Calculated properties

Task: estimate the r²SCAN+rVV10 + transition-state theory with a kT/h prefactor result for a Si dangling bond (backed by three Si, a centre of the Pb family) near the interface of Si(001)/SiO2 interface (0.9 Å into the Si from interface 1, total charge 0, reaction: Si-Cl + H2O → Si-OH + HCl) (remark: one path at one site in one model; not checked against measurements).
Answer: decadic logarithm of the forward rate constant in 1/s, corrected for zero-point energy, at 125 °C -4.8 and decadic logarithm of the forward rate constant in 1/s, corrected for zero-point energy, at 400 °C 2.6